Bi1 Cl2 Cu1 S1 [#63], p-type carriers by HSE06 + SOC → S at carrier concentration 1e+18 cm⁻³ and T = 300 K 638 μV K⁻¹, S at carrier concentration 1e+19 cm⁻³ and T = 300 K 442 μV K⁻¹, S at carrier concentration 1e+20 cm⁻³ and T = 300 K 255 μV K⁻¹, S at carrier concentration 1e+21 cm⁻³ and T = 300 K 105 μV K⁻¹
Ag2CdSiTe3Se [Cm], electrons by r²SCAN + SOC (remark: The undoped crystal's own electrons and holes change the coefficient by 10 μV/K or more up to 10¹⁸ per cm³ at 900 K, and the second set's often at heavier doping and lower temperature too. Those values hang on the gap, and on giving electrons and holes the same relaxation time. r2SCAN usually makes a gap too narrow. HSE06 gives these bands a gap of 1.01 eV) → S at carrier concentration 1e+18 cm⁻³ and T = 300 K -216 μV K⁻¹, S at carrier concentration 1e+19 cm⁻³ and T = 300 K -77 μV K⁻¹, S at carrier concentration 1e+20 cm⁻³ and T = 300 K -45 μV K⁻¹
Na2GeO3 [Cmc21], electrons by r²SCAN + SOC → S at carrier concentration 1e+18 cm⁻³ and T = 300 K -386 μV K⁻¹, S at carrier concentration 1e+19 cm⁻³ and T = 300 K -197 μV K⁻¹, S at carrier concentration 1e+20 cm⁻³ and T = 300 K -61 μV K⁻¹
cubic InP [#216], n-type carriers by HSE06 + SOC → S at carrier concentration 1e+18 cm⁻³ and T = 300 K -192 μV K⁻¹, S at carrier concentration 1e+19 cm⁻³ and T = 300 K -61 μV K⁻¹
B3 La1 O10 Sr4 [#8], p-type carriers by r²SCAN + SOC → S at carrier concentration 1e+18 cm⁻³ and T = 300 K 708 μV K⁻¹, S at carrier concentration 1e+19 cm⁻³ and T = 300 K 509 μV K⁻¹, S at carrier concentration 1e+20 cm⁻³ and T = 300 K 314 μV K⁻¹, S at carrier concentration 1e+21 cm⁻³ and T = 300 K 128 μV K⁻¹
K2Au2SnS4 [P-1], electrons by r²SCAN + SOC → S at carrier concentration 1e+18 cm⁻³ and T = 300 K -410 μV K⁻¹, S at carrier concentration 1e+19 cm⁻³ and T = 300 K -219 μV K⁻¹, S at carrier concentration 1e+20 cm⁻³ and T = 300 K -72 μV K⁻¹, S at carrier concentration 1e+21 cm⁻³ and T = 300 K -43 μV K⁻¹
Cu2 Hg1 Se2 Sn1 Te2 [#5], p-type carriers by r²SCAN + SOC (remark: The undoped crystal's own electrons and holes change the coefficient by 10 μV/K or more up to 10¹⁹ per cm³ at 300 K, up to 10²⁰ at 600 K and up to 10²⁰ at 900 K, and the second set's often at heavier doping and lower temperature too. Those values, of which some even have their sign reversed, hang on the overlap, and on giving electrons and holes the same relaxation time. r2SCAN can close a real gap. HSE06 gives these bands a gap of 0.27 eV) → S at carrier concentration 1e+18 cm⁻³ and T = 300 K -62 μV K⁻¹, S at carrier concentration 1e+19 cm⁻³ and T = 300 K -11 μV K⁻¹, S at carrier concentration 1e+20 cm⁻³ and T = 300 K 105 μV K⁻¹, S at carrier concentration 1e+21 cm⁻³ and T = 300 K 49 μV K⁻¹
hexagonal GaS, n-type carriers by HSE06 + SOC → S at carrier concentration 1e+18 cm⁻³ and T = 300 K -544 μV K⁻¹, S at carrier concentration 1e+19 cm⁻³ and T = 300 K -347 μV K⁻¹, S at carrier concentration 1e+20 cm⁻³ and T = 300 K -161 μV K⁻¹, S at carrier concentration 1e+21 cm⁻³ and T = 300 K -42 μV K⁻¹
Ag3 O8 P2 Sc1 [#12], p-type carriers by HSE06 + SOC (remark: The holes are so heavy that they may hop rather than move in bands, which the calculation assumes) → S at carrier concentration 1e+18 cm⁻³ and T = 300 K 776 μV K⁻¹, S at carrier concentration 1e+19 cm⁻³ and T = 300 K 578 μV K⁻¹, S at carrier concentration 1e+20 cm⁻³ and T = 300 K 379 μV K⁻¹, S at carrier concentration 1e+21 cm⁻³ and T = 300 K 181 μV K⁻¹
O6 Rh2 W1 [#136], p-type carriers by HSE06 + SOC → S at carrier concentration 1e+18 cm⁻³ and T = 300 K 711 μV K⁻¹, S at carrier concentration 1e+19 cm⁻³ and T = 300 K 513 μV K⁻¹, S at carrier concentration 1e+20 cm⁻³ and T = 300 K 317 μV K⁻¹, S at carrier concentration 1e+21 cm⁻³ and T = 300 K 141 μV K⁻¹
Mg3 O11 Ta6 [#164], p-type carriers by HSE06 + SOC → S at carrier concentration 1e+18 cm⁻³ and T = 300 K 554 μV K⁻¹, S at carrier concentration 1e+19 cm⁻³ and T = 300 K 357 μV K⁻¹, S at carrier concentration 1e+20 cm⁻³ and T = 300 K 175 μV K⁻¹, S at carrier concentration 1e+21 cm⁻³ and T = 300 K 55 μV K⁻¹
Zn4(P2S6)3 [C2/m], electrons by r²SCAN + SOC → S at carrier concentration 1e+18 cm⁻³ and T = 300 K -629 μV K⁻¹, S at carrier concentration 1e+19 cm⁻³ and T = 300 K -431 μV K⁻¹, S at carrier concentration 1e+20 cm⁻³ and T = 300 K -233 μV K⁻¹, S at carrier concentration 1e+21 cm⁻³ and T = 300 K -40 μV K⁻¹
Pb1 S1 [#62], n-type carriers by r²SCAN + SOC (remark: The undoped crystal's own electrons and holes change the coefficient by 10 μV/K or more up to 10¹⁸ per cm³ at 900 K, and the second set's often at heavier doping and lower temperature too. Those values hang on the gap, and on giving electrons and holes the same relaxation time. r2SCAN usually makes a gap too narrow. HSE06 gives these bands a gap of 1.31 eV) → S at carrier concentration 1e+18 cm⁻³ and T = 300 K -434 μV K⁻¹, S at carrier concentration 1e+19 cm⁻³ and T = 300 K -248 μV K⁻¹, S at carrier concentration 1e+20 cm⁻³ and T = 300 K -111 μV K⁻¹, S at carrier concentration 1e+21 cm⁻³ and T = 300 K -59 μV K⁻¹
orpiment (As2S3) [P21/c], holes by r²SCAN + SOC → S at carrier concentration 1e+18 cm⁻³ and T = 300 K 570 μV K⁻¹, S at carrier concentration 1e+19 cm⁻³ and T = 300 K 372 μV K⁻¹, S at carrier concentration 1e+20 cm⁻³ and T = 300 K 183 μV K⁻¹, S at carrier concentration 1e+21 cm⁻³ and T = 300 K 52 μV K⁻¹
Ag6 F8 Mg1 [#148], n-type carriers by r²SCAN + SOC (remark: The undoped crystal's own electrons and holes change the coefficient by 10 μV/K or more up to 10¹⁸ per cm³ at 900 K, and the second set's often at heavier doping and lower temperature too. Those values hang on the gap, and on giving electrons and holes the same relaxation time. r2SCAN usually makes a gap too narrow. HSE06 gives these bands a gap of 2.28 eV) → S at carrier concentration 1e+18 cm⁻³ and T = 300 K -408 μV K⁻¹, S at carrier concentration 1e+19 cm⁻³ and T = 300 K -217 μV K⁻¹, S at carrier concentration 1e+20 cm⁻³ and T = 300 K -71 μV K⁻¹
Al1 C1 N1 Si1 [#156], p-type carriers by HSE06 + SOC → S at carrier concentration 1e+18 cm⁻³ and T = 300 K 595 μV K⁻¹, S at carrier concentration 1e+19 cm⁻³ and T = 300 K 398 μV K⁻¹, S at carrier concentration 1e+20 cm⁻³ and T = 300 K 209 μV K⁻¹, S at carrier concentration 1e+21 cm⁻³ and T = 300 K 69 μV K⁻¹
tolovkite (IrSbS) [P213], holes by r²SCAN + SOC → S at carrier concentration 1e+18 cm⁻³ and T = 300 K 560 μV K⁻¹, S at carrier concentration 1e+19 cm⁻³ and T = 300 K 363 μV K⁻¹, S at carrier concentration 1e+20 cm⁻³ and T = 300 K 179 μV K⁻¹, S at carrier concentration 1e+21 cm⁻³ and T = 300 K 53 μV K⁻¹
BaZnB2O5 [C2], electrons by HSE06 + SOC → S at carrier concentration 1e+18 cm⁻³ and T = 300 K -408 μV K⁻¹, S at carrier concentration 1e+19 cm⁻³ and T = 300 K -217 μV K⁻¹, S at carrier concentration 1e+20 cm⁻³ and T = 300 K -71 μV K⁻¹
hexagonal Cs2NaGaF6, n-type carriers by HSE06 + SOC → S at carrier concentration 1e+18 cm⁻³ and T = 300 K -399 μV K⁻¹, S at carrier concentration 1e+19 cm⁻³ and T = 300 K -208 μV K⁻¹, S at carrier concentration 1e+20 cm⁻³ and T = 300 K -66 μV K⁻¹
Li2MgSi [P-43m], electrons by HSE06 + SOC → S at carrier concentration 1e+18 cm⁻³ and T = 300 K -506 μV K⁻¹, S at carrier concentration 1e+19 cm⁻³ and T = 300 K -309 μV K⁻¹, S at carrier concentration 1e+20 cm⁻³ and T = 300 K -127 μV K⁻¹, S at carrier concentration 1e+21 cm⁻³ and T = 300 K -30 μV K⁻¹
orthorhombic CoSb2, n-type carriers by HSE06 + SOC → S at carrier concentration 1e+18 cm⁻³ and T = 300 K 0 μV K⁻¹, S at carrier concentration 1e+19 cm⁻³ and T = 300 K 0 μV K⁻¹, S at carrier concentration 1e+20 cm⁻³ and T = 300 K 0 μV K⁻¹, S at carrier concentration 1e+21 cm⁻³ and T = 300 K -1 μV K⁻¹
Ag2Ga2Te3Se [C2], holes by HSE06 + SOC → S at carrier concentration 1e+18 cm⁻³ and T = 300 K 376 μV K⁻¹, S at carrier concentration 1e+19 cm⁻³ and T = 300 K 201 μV K⁻¹, S at carrier concentration 1e+20 cm⁻³ and T = 300 K 97 μV K⁻¹, S at carrier concentration 1e+21 cm⁻³ and T = 300 K 36 μV K⁻¹
WMoSe4 [P-3m1], holes by HSE06 + SOC → S at carrier concentration 1e+18 cm⁻³ and T = 300 K 520 μV K⁻¹, S at carrier concentration 1e+19 cm⁻³ and T = 300 K 321 μV K⁻¹, S at carrier concentration 1e+20 cm⁻³ and T = 300 K 126 μV K⁻¹, S at carrier concentration 1e+21 cm⁻³ and T = 300 K 29 μV K⁻¹
Al1 O2 Tl1 [#227], p-type carriers by r²SCAN + SOC → S at carrier concentration 1e+18 cm⁻³ and T = 300 K 766 μV K⁻¹, S at carrier concentration 1e+19 cm⁻³ and T = 300 K 567 μV K⁻¹, S at carrier concentration 1e+20 cm⁻³ and T = 300 K 369 μV K⁻¹, S at carrier concentration 1e+21 cm⁻³ and T = 300 K 172 μV K⁻¹
Al3 B4 Ho1 O12 [#155], n-type carriers by HSE06 → S at carrier concentration 1e+18 cm⁻³ and T = 300 K -673 μV K⁻¹, S at carrier concentration 1e+19 cm⁻³ and T = 300 K -475 μV K⁻¹, S at carrier concentration 1e+20 cm⁻³ and T = 300 K -280 μV K⁻¹, S at carrier concentration 1e+21 cm⁻³ and T = 300 K -107 μV K⁻¹
Cu2SiO3 [Imm2], holes by r²SCAN + SOC (remark: The undoped crystal's own electrons and holes change the coefficient by 10 μV/K or more up to 10¹⁸ per cm³ at 600 K and up to 10¹⁹ at 900 K, and the second set's often at heavier doping and lower temperature too. Those values, of which some even have their sign reversed, hang on the gap, and on giving electrons and holes the same relaxation time. r2SCAN usually makes a gap too narrow. HSE06 gives these bands a gap of 2.34 eV; The holes are so heavy that they may hop rather than move in bands, which the calculation assumes) → S at carrier concentration 1e+18 cm⁻³ and T = 300 K 768 μV K⁻¹, S at carrier concentration 1e+19 cm⁻³ and T = 300 K 570 μV K⁻¹, S at carrier concentration 1e+20 cm⁻³ and T = 300 K 374 μV K⁻¹, S at carrier concentration 1e+21 cm⁻³ and T = 300 K 191 μV K⁻¹
Bi1 O4 Pd2 [#2], p-type carriers by HSE06 + SOC → S at carrier concentration 1e+18 cm⁻³ and T = 300 K 682 μV K⁻¹, S at carrier concentration 1e+19 cm⁻³ and T = 300 K 484 μV K⁻¹, S at carrier concentration 1e+20 cm⁻³ and T = 300 K 288 μV K⁻¹, S at carrier concentration 1e+21 cm⁻³ and T = 300 K 92 μV K⁻¹
Mg2 S1 Te1 [#160], p-type carriers by r²SCAN + SOC → S at carrier concentration 1e+18 cm⁻³ and T = 300 K 497 μV K⁻¹, S at carrier concentration 1e+19 cm⁻³ and T = 300 K 301 μV K⁻¹, S at carrier concentration 1e+20 cm⁻³ and T = 300 K 117 μV K⁻¹, S at carrier concentration 1e+21 cm⁻³ and T = 300 K 19 μV K⁻¹
wurtz-stannite Ag2CdSnS4, p-type carriers by HSE06 + SOC → S at carrier concentration 1e+18 cm⁻³ and T = 300 K 490 μV K⁻¹, S at carrier concentration 1e+19 cm⁻³ and T = 300 K 296 μV K⁻¹, S at carrier concentration 1e+20 cm⁻³ and T = 300 K 129 μV K⁻¹, S at carrier concentration 1e+21 cm⁻³ and T = 300 K 57 μV K⁻¹
Ir1 O9 P3 [#2], n-type carriers by r²SCAN + SOC → S at carrier concentration 1e+18 cm⁻³ and T = 300 K -636 μV K⁻¹, S at carrier concentration 1e+19 cm⁻³ and T = 300 K -439 μV K⁻¹, S at carrier concentration 1e+20 cm⁻³ and T = 300 K -251 μV K⁻¹, S at carrier concentration 1e+21 cm⁻³ and T = 300 K -96 μV K⁻¹
Ag2 Ba1 Se4 Si1 [#23], n-type carriers by HSE06 + SOC → S at carrier concentration 1e+18 cm⁻³ and T = 300 K -307 μV K⁻¹, S at carrier concentration 1e+19 cm⁻³ and T = 300 K -132 μV K⁻¹, S at carrier concentration 1e+20 cm⁻³ and T = 300 K -54 μV K⁻¹
Mg1 O24 P6 Ti4 [#148], p-type carriers by r²SCAN + SOC → S at carrier concentration 1e+18 cm⁻³ and T = 300 K 621 μV K⁻¹, S at carrier concentration 1e+19 cm⁻³ and T = 300 K 423 μV K⁻¹, S at carrier concentration 1e+20 cm⁻³ and T = 300 K 228 μV K⁻¹, S at carrier concentration 1e+21 cm⁻³ and T = 300 K 52 μV K⁻¹